Compound; System; Method; Remark; Segregation energy relative to a substitutional site in bulk IrAl (negative = favorable segregation) [eV]
S substituting for Al at the Σ5 (310)[001] symmetric tilt grain boundary in IrAl with the CsCl structure; Al-site substitution, d = 0.3 Å from the GB plane, GB area per solute 0.85 nm²; r2SCAN; "not checked against measurements; the solute relaxes over 1 Å off that site"; -1.72